PBE0-D3(BJ) run on gas-phase reaction AgH → Ag + H finished: Ag-H internuclear distance to the outgoing ligand in the undissociated reactant = 1.624 Å, total Mayer-Wiberg bond order to the leaving ligand = 0.94, relaxed stretching force constant of the bond being broken = 182 N/m, Q_Bader(L), L = leaving ligand, reactant geometry = -0.18 e, ΔE_elec for dissociation into unrelaxed fragments = 221 kJ/mol